{"formula": "cesium potassium germanide (CsK3Ge9)", "sg": "I4mm, #107", "xc": "QSGW with the vertex", "vertex-corrected QSGW band gap [eV]": 2.09, "minimum direct band gap from QSGW with vertex corrections [eV]": 2.21}